crystal & space group & system & method & remark & result \\
\hline
CHOH(ads) → COH(ads) + H(ads) on Al-terminated γ-TiAl(110) & - & - & harmonic transition-state theory on rev-vdW-DF2 & this method missed its lab check on barriers & log₁₀ of the forward rate constant k_f (s⁻¹) at 200 °C 11.0; log₁₀ of the forward rate constant k_f (s⁻¹) at 300 °C 11.4; log₁₀ of the forward rate constant k_f (s⁻¹) at 400 °C 11.7; log10(k_rev/s⁻¹) at 300 °C, per site at unit coverages 5.7 \\
Al(C2H5)3(ads) → Al(C2H5)2(ads) + C2H5(ads) on mixed-terminated (Al/Ni) NiAl(110) & - & - & harmonic transition-state theory on rev-vdW-DF2 & this method missed its lab check on barriers & log₁₀ of the forward rate constant k_f (s⁻¹) at 200 °C 11.1; log₁₀ of the forward rate constant k_f (s⁻¹) at 300 °C 11.5; log₁₀ of the forward rate constant k_f (s⁻¹) at 400 °C 11.8; log10(k_rev/s⁻¹) at 300 °C, per site at unit coverages 9.0; log10 of the reactive sticking coefficient at 300 °C 0.0 \\
Ag-doped m-ZrO2 (P21/c), 6.25 cat% Ag, with 4.69% compensating O vacancies & - & relaxed lattice parameters and positions (zero stress), one Zr30Ag2O61 SQS, no configurational averaging & DFT-LDA & - & mean strain-clamped static permittivity, electronic plus ionic 18.8; lowest principal static dielectric constant at constant strain 16.0; second-largest principal static permittivity at constant strain 19.6; largest principal static dielectric constant at fixed strain 20.7 \\
α-quartz SiO2 & P3221 & interstitial Si, net spin 0 μB at charge +2 and 1 μB at charge +1, in a metastable form at charge +2 & r2SCAN meta-GGA & one vibration describes it poorly; such values missed their lab check & S_HR in charge state +2, from the geometry of charge state +1 60; effective vibrational energy ħΩ of the charge +2 state along the +2/+1 configuration coordinate 34 meV; S_HR in charge state +1, from the geometry of charge state +2 110; effective vibrational energy ħΩ of the charge +1 state along the +2/+1 configuration coordinate 20 meV \\
ion-pair production in the gas phase (e + Sb(CF3)2 → CF3⁺ + Sb(CF3)⁻ + e) & - & - & B2GP-PLYP-D3(BJ)//ωB97X-D3(BJ) & not checked against measurements & thermochemical threshold at 0 K 9.38 eV \\
bilayer of WSSe (Se-W-S from the bottom) on MoSSe (S-Mo-Se from the bottom) midway between AbA BaB and AbA CbC stacking & - & stacking notation starts at the bottom, capitals mark anions, common in-plane lattice imposed on the layers & optB86b-vdW & not checked against measurements; sensitive to the choice of valence shells & total energy relative to the AbA BaB configuration 26.09 meV per unit cell; interlayer gap Δz between the interfacial atomic planes 3.374 Å \\
lone rhodium (Rh) atom on free-standing pristine graphene, lattice stretched 2% in both in-plane directions & - & at the relaxed adatom position & r²SCAN+rVV10 & this method missed its lab check & out-of-plane distance from the centre plane of the sheet 1.76 Å \\
m-ZrO2(-111) surface hydroxylated with 4.5 bridge-bonded OH per nm² & - & reaction O-H* + (O)2Zr(NMe2)2* → (O)3Zr(NMe2)* + HNMe2 (later ligand exchange; following O-H* + Zr(NMe2)4 → O-Zr(NMe2)3* + HNMe2 and then O-H* + O-Zr(NMe2)3* → (O)2Zr(NMe2)2* + HNMe2; the grafted Zr is bonded to four O of the surface), periodic surface cell, 1.33 nm² & transition-state theory on ωB97M-V//r²SCAN+rVV10 & r2SCAN+rVV10 missed its lab check on barriers; may be largely strain; the products lie above the transition state & log₁₀ of the first-order rate constant for crossing the barrier from an intermediate, in s⁻¹, at 100 °C 1.9; log₁₀ of the first-order rate constant for crossing the barrier from an intermediate, in s⁻¹, at 200 °C 4.1; log₁₀ of the first-order rate constant for crossing the barrier from an intermediate, in s⁻¹, at 300 °C 5.6; log₁₀ of the first-order rate constant for crossing the barrier from an intermediate, in s⁻¹, at 400 °C 6.6 \\
Au atom occupying the N lattice site of a freestanding h-BN single layer & - & - & rev-vdW-DF2 & the electrons may not be bound; the conduction band edge is a weakly bound state; such values missed their lab check & charge-state transition level (−/0) under the CBM 0.04 eV \\
chlorinated monoclinic HfO2(-111) surface at a Cl coverage of 9.2 nm⁻² & - & ligand transfer Cl* + Al(CH3)3 → CH3* + AlCl(CH3)2, which hands CH3 to a top Hf atom (originally bonded to 4 O and 3 Cl), 1.31 nm^2 surface supercell & transition-state theory on ωB97M-V//r²SCAN+rVV10 & r2SCAN+rVV10 missed its lab check on barriers; a lower path may exist; includes the strain of a crowded layer & log10 of the gas-surface reaction rate per open site in s⁻¹ at 1 Torr and 150 °C, gas phase as the initial state -11.2; log10 of the gas-surface reaction rate per open site in s⁻¹ at 1 Torr and 250 °C, gas phase as the initial state -9.3; log10 of the gas-surface reaction rate per open site in s⁻¹ at 1 Torr and 350 °C, gas phase as the initial state -8.0; log10 k (k in s⁻¹) at 150 °C, starting from the adsorbed state -6.0; log10 k (k in s⁻¹) at 250 °C, starting from the adsorbed state -2.8; log10 k (k in s⁻¹) at 350 °C, starting from the adsorbed state -0.6 \\
Cl on O's site in amorphous InGaZnO4 of low density (4.75 g/cm³) & - & at an O site originally bonded to Ga at 1.80 Å, Zn at 1.91 Å, Zn at 2.10 Å & HSE06 hybrid DFT & a learned potential made the glass; not checked against measurements; one site in one model & reaction energy for filling the oxygen vacancy with ½Cl2 (charge state 0 → +1, Fermi level at the CBM, negative if favorable) -2.02 eV; reaction energy for filling the oxygen vacancy with ½Cl2 (charge state +2 → +1, Fermi level at the CBM, negative if favorable) -4.08 eV \\
unmodified molybdenum (110) & - & ordered monolayer of the alcohol C12H26O (R-OH → RO* + ½ H2, R = dodecyl), packing density 4.77 molecules/nm², 1 per supercell & r²SCAN+rVV10 on rev-vdW-DF2 geometries & this kind of calculation missed its lab check; such changes were mostly too negative & ΔΦ -2.22 eV \\
free-standing wurtzite (P6_3mc) ZnO(10-10) slab with 6 cation layers & - & 2×1 slab model with a 34 Å² cross section, 3 H2O added to each of its two faces & r²SCAN+rVV10 & not checked against measurements & mean cation Bader charge Q_B in cation layer 1 from the surface, averaged over the upper and lower faces 1.28 e; mean cation Bader charge Q_B in cation layer 2 from the surface, averaged over the upper and lower faces 1.27 e; mean cation Bader charge Q_B in cation layer 3 from the surface, averaged over the upper and lower faces 1.27 e \\
an isolated pair of neutral Mn and Te atoms & - & lowest electronic state found, head-on collision, by centre-of-mass energy & scalar-relativistic MP2 & not checked against measurements & turning-point distance for a collision energy of 1 eV 1.925 Å; turning-point distance for a collision energy of 3 eV 1.829 Å; turning-point distance for a collision energy of 10 eV 1.640 Å; turning-point distance for a collision energy of 100 eV 1.115 Å; turning-point distance for a collision energy of 300 eV 0.864 Å; turning-point distance for a collision energy of 1000 eV 0.617 Å \\
a-In–Ga–Zn–O with cation ratio In:Ga:Zn = 1:1:4 & - & Zn atom (bonded to 4 O; 3.62 Å from the defect) at interstitial H (charge -1; as H on metal; nearest metals Zn at 1.7 Å, In at 2.0 Å, Zn at 2.4 Å, Zn at 3.1 Å and Ga at 3.3 Å) & LAK on r²SCAN geometries & such values missed their lab check; a learned potential made the glass; usually not the lowest form at this charge & C_Q (e²qQ/h) of ⁶⁷Zn 28.2 MHz \\
surface reaction NH3(ads) + F(ads) → NH2(ads) + HF(ads) on Al/Ir-terminated IrAl(110) & - & - & optB88-vdW//rev-vdW-DF2 & not checked against measurements & ΔE of reaction with adsorbates at infinite separation 0.85 eV \\
regular C-C bond with added 2 H near the interface of SiO2 on the polar faces of 4H-SiC (model 4) & - & 1.1 Å into the 4H-SiC from its (0001) silicon-face interface with SiO2 (interface 1) & HSE06 hybrid DFT & one site in one model; one charge is only metastable; the defect moves or rebonds away from this site; this method missed its lab check & trap energy E_T − E_V for the +1/0 transition, with E_V of 4H-SiC -0.24 eV; trap energy E_T − E_V for the 0/-1 transition, with E_V of 4H-SiC 4.56 eV; trap energy E_T − E_V for the 0/-2 transition, with E_V of 4H-SiC 3.59 eV \\
silicon-rich amorphous SiN:H containing 13 at.% hydrogen (modeled as Si52N56H16) & - & one H2O molecule, lowest-energy solute site in one amorphous cell, centred 2.38 Å from the nearest atom of the solute-free host, minimum solute–host separation r(H–N) = 2.06 Å & r²SCAN+rVV10 & not checked against measurements; the glass is a bond-switching model; for the intact gas, which may also react with the glass & solution energy (relative to the free gas, negative if bound) -0.51 eV; zero-point vibrational energy (ZPVE) correction to the solution energy 0.07 eV \\
bare Cu(111) slab & - & reaction [C5H7N2]* + Ru(tmm)(CO)3 → [C5H7N2]Ru(tmm)(CO)2* + CO (Ru(tmm)(CO)3 = tricarbonyl(trimethylenemethane)ruthenium) at a full inhibitor layer of 1,3-dimethylimidazol-2-ylidene (bound by IMe → C5H7N2* + ½ H2; 3.4 per nm²), 10 Pa gas pressure, 1.48 nm² cell & transition-state theory on rev-vdW-DF2//r²SCAN+rVV10 & not checked against measurements; from a constrained structure, not a true saddle; with estimated vibrations & log10 of the rate constant from the adsorbed state in s⁻¹ at 250 °C -26.2 \\
clean (001) surface of C54-TiSi2 & - & HfCl4 adsorbed on a full inhibitor layer of butanethiol (bound by BuSH → C4H9S* + H*; 5.1 per nm²), less one molecule per cell,, simulation cell cross-section 1.57 nm² & transition-state theory on rev-vdW-DF2//r²SCAN+rVV10 & not checked against measurements; it binds more strongly between the inhibitors; rates may be too high at low temperature; the slab has a lower form; with estimated vibrations & decadic logarithm of the molecular desorption rate constant in s⁻¹ at 150 °C 12.7 \\
dangling bond of N3≡Si• type near the Si3N4 interface with both polar faces of Al0.25Ga0.75N & - & 1.0 Å into the amorphous Si3N4 from interface 2, the N face, (000-1), of Al0.25Ga0.75N against Si3N4, total charge 0, reaction: Si• + H2 → Si-H + H & HISS & one path at one site in one model; the products have a lower arrangement; not checked against measurements & final-state energy relative to the isolated neutral dangling bond and gas-phase H2 0.54 eV \\
gaseous CoCl & - & - & PBE0-D3(BJ) & - & distance from the central Co to the ligand Cl atom 2.074 Å; q(Co) of the central atom, IAO 0.57 e; QTAIM atomic charge q(Co) at the central atom 0.59 e \\
aqueous conversion of [Co(H2O)6]²⁺ (octahedral, quartet) to [Co(H2O)5]²⁺ (trigonal bipyramidal, quartet) & - & atom balance closed with H2O(liq) & r²SCAN-D4/SMD//B3LYP-D4 with no outer waters & not checked against measurements & change in standard Gibbs free energy at 25 °C 29.8 kJ mol⁻¹ \\
CH4 adsorbed on the hydrogen-terminated Si0.5Ge0.5(100) surface with a (2×1) dimer reconstruction and a single H on each dimer atom & - & molecular adsorption, coverage 0.82 nm⁻² & r²SCAN+rVV10 & one random arrangement of the alloy & smallest interatomic distance between non-bonded adsorbate H and surface Ge atoms 3.33 Å; largest change in C-H bond length on adsorption 0.002 Å \\